Computed values

Calculations on the reaction MoCl5 → MoCl5* (between the inhibitors) at a full inhibitor layer of butanal (bound by butanal → C4H7O* + ½ H2; 3.8 per nm²) on bare Ru(0001) (1.57 nm² cell) with optB88-vdW//r2SCAN+rVV10 (remark: not checked against measurements; the adsorbed precursor is ionized, so this holds only at about one per cell; the top may be a constrained point on the way into the layer) yield a ΔE‡ (from the adsorbed state) of 0.18 eV.
With r2SCAN+rVV10 with HSE06 band edges, we obtain for O-site S in tetragonal SnO (μi = μi(pure element) for every species) (remark: an unsure finite-size correction; not checked against measurements) a defect formation energy with EF halfway between the VBM and CBM of 3.42 eV and an energetically most favorable charge state, Fermi level halfway between VBM and CBM of 0.00 e.
With r2SCAN+rVV10, we obtain for bis(ethylcyclopentadienyl)ruthenium adsorbed on a full inhibitor layer of (dimethylamino)trimethylsilane (bound by SiMe3(NMe2) → SiC5H14N* + ½ H2; 2.0 per nm²), less one molecule per cell, on bare Co(0001) (1.47 nm² cell) (remark: not checked against measurements) a non-dissociative adsorption energy (negative if bound) of -1.28 eV.
Calculations on formation of cyclo[CH(Si)CHCHCHCH]* and Cl* from cyclo[CH(SiCl)CHCHCHCH]* on the CoSi2(110) facet with Co/Si termination with rev-vdW-DF2 (remark: this method missed its lab check) yield a transition-state energy relative to the adsorbed reactant of 0.58 eV.
Calculations on the reaction HfCl4 → HfCl3* + Cl* at a full inhibitor layer of butanoic acid (bound by nPrCOOH → C4H7O* + O* + ½ H2; 4.0 per nm²) on W(110) (clean surface) (surface cell area 1.48 nm², p = 10 Pa) with transition-state theory on optB88-vdW//r2SCAN+rVV10 (remark: not checked against measurements; a lower path may exist; from a constrained structure, not a true saddle; the inhibitors move aside, over an unknown barrier; the top may be a constrained point on the way into the layer; with estimated vibrations) yield an Ea(from adsorbed state, 250 °C) in the Arrhenius rate law of 0.42 eV, a decadic logarithm of the rate coefficient in s⁻¹ for reaction out of the adsorbed state at 250 °C of 9.3, a log10 of the back-reaction rate constant in s⁻¹ at 250 °C of 11.6 and a log₁₀ of the forward reaction rate per surface site (s⁻¹) at 250 °C, back reaction ignored of 4.1.
Calculations on an O atom (bonded to 3 In and 1 Zn; 3.25 Å from the defect) at an O vacancy (charge +2; the missing O was bonded to 2 In and 2 Zn; nearest metals In at 2.4 Å, Zn at 2.7 Å, In at 2.8 Å, Zn at 3.2 Å and In at 3.6 Å) in In-Ga-Zn oxide (amorphous, 2:1:2 metal atomic ratio) with DFT-r2SCAN (remark: such values missed their lab check; a learned potential made the glass; includes a lasting rearrangement of the glass; the sign means little, as η is near 1) yield a ¹⁷O quadrupolar coupling constant C_Q of -3.51 MHz and an asymmetry parameter of the nuclear quadrupole interaction of 0.92.
Calculations on the reaction Ru(dmbd)(CO)3 → Ru(CO)3* + dmbd* (Ru(dmbd)(CO)3 = tricarbonyl(2,3-dimethylbutadiene)ruthenium) at a full inhibitor layer of acetic acid (bound by AcOH → C2H3O2* + ½ H2; 5.6 per nm²) on pristine (100) surface of TiN (surface cell area 1.78 nm², p = 10 Pa) with transition-state theory on optB88-vdW//r2SCAN+rVV10 (remark: not checked against measurements; from a constrained structure, not a true saddle; its electronic state is in doubt; the final products' energy is unknown; with estimated vibrations) yield a log10(net TOF / s⁻¹) at 150 °C, without competing reactions of -46.8, a log10(net TOF / s⁻¹) at 250 °C, without competing reactions of -38.5 and a log10(net TOF / s⁻¹) at 350 °C, without competing reactions of -32.9.
Calculations on CH3CC adsorbate on Al-terminated γ-TiAl (110) with rev-vdW-DF2 (remark: this method missed its lab check) yield a ΔE_form (ref. CH4(g) and H2(g)) of 2.58 eV.
With ωB97M-V//PBE0-D3(BJ), we obtain for the gas-phase reaction Mg(OiPr)2 → Mg(OH)(OiPr) + propene (remark: not checked against measurements) a ΔH_298K for the reaction of 56.8 kJ/mol, a G(products) − G(reactants) at 298 K and 1 bar of 2 kJ/mol, a G(products) − G(reactants) at 500 K and 1 bar of -37 kJ/mol and a G(products) − G(reactants) at 700 K and 1 bar of -77 kJ/mol.
Calculations on the gas-phase dissociative ionization e⁻ + Sn(allyl)2 → Sn(allyl) + allyl⁺ + 2 e⁻ with B2GP-PLYP-D3(BJ)//ωB97X-D3(BJ) (remark: not checked against measurements) yield a minimum energy thermochemically required for the reaction at 0 K of 9.81 eV.
With DFT-r2SCAN, we obtain for the N_O defect in amorphous InGaZnO4 (O site, original bond lengths 2.02 Å (Ga) and 2.11, 2.16, 2.29 Å (In)) (remark: a learned potential made the glass; not checked against measurements, and a related check on crystals missed; a single hole may be bound too weakly; one site in one model; includes a lasting rearrangement of the glass) a donor level (+/0) below Ec of 0.68 eV and a donor level (+/0) above Ev of 0.86 eV.
Calculations on the reaction Al(C2H5)(Cp)* → Al(Cp)* + C2H5* on Al-terminated θ-CuAl2(001) with rev-vdW-DF2 (remark: this method puts whole depositions too far uphill; a bond is so stretched that an adsorbate may be little more than its pieces) yield a ΔrE for separately adsorbed species of -0.04 eV.
Calculations on tetragonal (P42/nmc) Hf0.5Zr0.5O2 with Ga on 6.25% of the cation sites and F on 3.12% of the anion sites (stress-free, one quasi-random Hf15Zr15Ga2O62F2 cell) with DFT (LDA) (remark: the same calculation in r2SCAN+rVV10 missed its lab check; the cell is held, and may deform if free) yield a ⟨ε^S⟩, static relative permittivity of 50.3, a minimum principal static dielectric constant (clamped, constant strain) of 19.6, an intermediate principal value of the clamped static dielectric tensor of 53.0 and a maximum principal static dielectric constant, strain-clamped of 78.4.
With PBEsol ΔSCF on HSE06 geometries, we obtain for an O atom (bonded to 3 Ga at 1.83 to 1.92 Å; 5.8 Å into the β-Ga2O3 from the interface) in a stack of β-Ga2O3(-201) capped with amorphous SiO2 (remark: atoms' shifts narrowly missed their lab check; one small model of the interface) an O 1s core-level shift (CLS) referenced to the mean binding energy within the β-phase Ga2O3 of 0.13 eV, an initial-state part of the O 1s shift (relative to the mean line inside the β-Ga2O3) of -0.03 eV and a final-state (screening) part of the O 1s shift (relative to the mean line inside the β-Ga2O3) of 0.16 eV.
With PBE0-D3(BJ) on r2SCAN+rVV10 geometries, we obtain for the reaction Si-C + HF → Si-F + H-C of one molecule with one Si-C bond in amorphous SiOCN (hydrogen content 11 at.%, cell composition Si40O40N18C10H14) (single site chosen for a low-energy product: bond length 1.98 Å, Si under attack with 3 O and 1 C neighbors, departing C with 2 H and 2 Si neighbors and angles to the bond of 101°, 102° and 140°) (remark: barely checked against measurements; the glass is a bond-switching model; probably about 0.2 eV too low, to judge by coupled cluster on molecules) a transition-state energy relative to the gas-phase molecule and pristine glass of 0.92 eV and an activation barrier ΔE‡ referenced to the molecule's most stable precursor state at the bond of 1.41 eV.
Calculations on HfCl4 adsorbed on a full inhibitor layer of butanoic acid (bound by nPrCOOH + NH2* → C4H7O2* + NH3; 4.3 per nm²), less one molecule per cell, on amorphous Si3N4 with 4.3 NH2 and 4.3 NH per nm² (1.16 nm² cell) with transition-state theory on ωB97M-V//r2SCAN+rVV10 (remark: not checked against measurements; one patch of a glass that a learned potential made; the slab has a lower form; with estimated vibrations) yield an Arrhenius activation energy for molecular desorption (250 °C) of 1.69 eV, a common logarithm of k_des in s⁻¹ for the molecularly adsorbed species leaving intact at 150 °C of -2.4, a common logarithm of k_des in s⁻¹ for the molecularly adsorbed species leaving intact at 250 °C of 1.5 and a common logarithm of k_des in s⁻¹ for the molecularly adsorbed species leaving intact at 350 °C of 4.1.
With ωB97M-V/SMD//B3LYP-D4, we obtain for acid hydrolysis of the Si–N bond in the silicon nitride cluster model Si(OH)3-NH2 by H3O⁺ in aqueous solution (plus 4 explicit H2O, etchant conc. 1 M, proceeding associatively) (remark: this method missed its lab check; ωB97M-V's Si-N barriers are far below those from measured etch rates) a Gibbs free energy barrier at 25 °C (largest rise from the reactants or any preceding minimum) of 28.1 kJ/mol and a log10(k_Eyring/s⁻¹) per bond at 25 °C with 1 mol/L etchant of 7.9.
Calculations on Si–O bond cleavage in Si(OSiH3)2F-OSiH3 (a cluster model of SiO2) by HF together with H3O⁺ in aqueous solution (associative route in 1 M pre-associated etchant with 3 extra explicit solvent waters) with ωB97M-V/SMD//B3LYP-D4 (remark: this method missed its lab check) yield an electronic energy of the pre-reaction complex with respect to the separated reactants of -40.2 kJ/mol, a TS1 electronic energy relative to infinitely separated reactants (Si-F bond forming, H transferring) of -18.5 kJ/mol, an Eel(INT1, adduct) − Eel(separated reactants) of -33.7 kJ/mol, an electronic energy ΔE of the second TS (transfer of H) measured from the separated reactants of -21.3 kJ/mol, an electronic energy change on forming the second intermediate (an adduct) from the isolated reactants of -30.1 kJ/mol and a third-step (Si–O bond scission) transition-state electronic energy relative to the reactants at infinite separation of -26.1 kJ/mol.
Calculations on the elementary reaction Ru(CH3C(CH2)CH3)Cl3* → RuCl3* + CH3C(CH2)CH3* on the Al termination of RuAl(100) with harmonic transition-state theory on optB88-vdW//rev-vdW-DF2 (remark: the same calculation in rev-vdW-DF2 missed its lab check on barriers; a bond is so stretched that an adsorbate may be little more than its pieces; only an estimate, as no saddle converged) yield a log10 of the backward rate constant in site⁻¹ s⁻¹ at 300 °C and unit coverages of 9.7.
Calculations on the Ti-N pair (Ti on Mo's site and interstitial N) in Mo [Im-3m] (108-site supercell, 2.15 Å apart, sharing 4 host neighbours, N beside 5 Mo) with DFT-r2SCAN yield a relaxation volume change ΔV_rel on pairing of 0.1 Å³, a greatest distance moved by a host atom of 0.35 Å, a Bader charge on Ti of 1.28 e, a minimum Ti-Mo distance of 2.76 Å, an off-center displacement of Ti of 0.09 Å and a Bader charge on N of -1.55 e.
With rev-vdW-DF2, we obtain for IrAl(110) slab with Al/Ir termination and a CHC adsorbate layer (lateral cell area: 1.02 nm²) (remark: not checked against measurements) a mean energy of formation per adsorbate from CH4(g) and H2(g) at 1.0 per nm² of 2.89 eV, a mean energy of formation per adsorbate from CH4(g) and H2(g) at 2.0 per nm² of 2.96 eV, a mean energy of formation per adsorbate from CH4(g) and H2(g) at 2.9 per nm² of 3.00 eV, a mean energy of formation per adsorbate from CH4(g) and H2(g) at 3.9 per nm² of 3.11 eV, a mean energy of formation per adsorbate from CH4(g) and H2(g) at 4.9 per nm² of 3.17 eV and a mean energy of formation per adsorbate from CH4(g) and H2(g) at 5.9 per nm² of 3.22 eV.
With LAK, we obtain for La substituting for Hf in a W(110)/monoclinic HfO2(010)/W(110) stack (2.6 Å from the outermost electrode plane at interface 1, site bonded to 5 O, 9.4×10¹³ cm⁻²) (remark: one site in one model) a number of electrons the electrode gains from the defect, from Bader analysis of -0.38 and a charge state of the La atom by Bader charge partitioning of 1.97 e.
Calculations on gaseous SnCl3(OtBu) (name: (tert-butoxo)trichlorotin) with ωB97M-V//ωB97X-D3(BJ) (remark: not checked against measurements) yield an ionisation energy (vertical) of 10.34 eV, a vertical first electron affinity of 0.78 eV, an electron affinity (adiabatic) of 2.13 eV and a negative-ion vertical detachment energy of 3.46 eV.
Calculations on the initially clean (10-10) facet of wurtzite-phase ZnO with HCl adsorbed to an areal density of 4.5 × 10¹⁴ cm⁻² (A = 1.34 nm² per surface cell) with rev-vdW-DF2//r2SCAN+rVV10 yield a vacuum potential energy step change from the unmodified surface, relative to the deep-slab potential of 1.04 eV.